First-principles data

- Cd2 S1 Se1 (P3m1): DFT (r2SCAN) lattice constant a 4.253 Å, lattice constant c 6.936 Å, density 5.134 g/cm³, mean distance to the nearest neighbour 2.577 Å, shortest distance between two atoms 2.550 Å
- Al1 In1 N2 (I-42d), lead replacing indium, under +1.2% of biaxial strain in the (001) plane (on the ordered crystal's own axes), 1 in 8: DFT (PBEsol) lattice constant a 4.756 Å, lattice constant c 9.166 Å, mean distance from the doped site to its 4 nearest neighbours 2.280 Å, change in volume per atom 1.127 %
- FeB (Pnma), (001) surface, 5.9 Å film: DFT (PBE) work function 4.72 eV [experiment: FeB (Pnma): work function = 3.6 eV]
- Mo2 Si6 W1 (C222): DFT (PBEsol) volume 13.3 Å³/atom
- zinc silicon nitride (ZnSiN2) (R3m), (11-20)-oriented surface, 9.2 Å film: PBE0@PBE ionization potential 6.80 eV
- lutetium fluoride (LuF3) (P-3m1), (10-10)-oriented surface, 16.5 Å film: PW91 electron affinity 1.95 eV
- Cd1 Mg6 O8 Zn1 (P4/mmm), neutral antisite zinc on the magnesium sublattice (site 2 of 3), 32-atom cell: DFT (PBEsol) computed widest gap near the Fermi level 1.034 eV, computed gap between filled and empty levels 1.034 eV
- O4 Ti1 V1 (Cmmm), (100)-oriented surface, 13.0 Å film: DFT (PBE) surface energy 0.21 J/m2